Computed values

Q: What does HSE06+D3 give for SnAsI (R3m)?
A: The magnetic moment per atom is 0.00 μB per atom.

Q: What does r2SCAN+rVV10 give for CsScO2 (Pna2_1)?
A: The formation energy is -2.97 eV/atom.

Q: What does r²SCAN give for ordered Sr0.5Ca0.5GaSi (P-6m2)?
A: The magnetic moment per atom is 0.00 μB per atom.

Task: estimate the a learned potential, on a structure that the potential relaxed and DFT didn't result for CuBeP (P4/nmm).
Answer: equilibrium volume V0 from ML force field relaxation only (no DFT relaxation) 12.53 Å³/atom, E_f (MLIP energy and geometry, not DFT-relaxed) -0.225 eV/atom and MLIP energy above competing phases (MLIP-relaxed structure, no DFT relaxation) 27 meV per atom

Task: estimate the r2SCAN+rVV10 result for Na7P5O16 (C2/c).
Answer: magnetic moment per atom 0.00 μB per atom

Task: estimate the HSE result for Cs2CeS3 (Cmc2_1).
Answer: theoretical band gap 2.34 eV

Q: What does r²SCAN give for La3LuO (Pm-3m) (no spin)?
A: The atomic volume is 27.7 Å³/atom.

Task: estimate the G0W0@r2SCAN result for Sr4Bi2O (I4mm) (start: r²SCAN).
Answer: smallest vertical quasi-particle gap at the G₀W₀ level with an r²SCAN reference 2.04 eV and difference between the direct and fundamental band gaps (G0W0 from r2SCAN) 0.12 eV

Q: What does r2SCAN+rVV10 give for KPH2 (P2_1/m)?
A: The magnetic moment per atom is 0.00 μB per atom.

Task: estimate the r²SCAN result for PrPd2Sn (Fm-3m) (remark: 4f levels left out).
Answer: theoretical band gap 0.00 eV

Task: estimate the r²SCAN result for NaLiSn2Cl6 (R3).
Answer: mass per unit volume 2.84 g/cc and cohesive energy per atom 3.20 eV/atom

Q: What does GGA-PBEsol give for SrAg2Sb2 (C2/m)?
A: The formation energy is -0.45 eV/atom.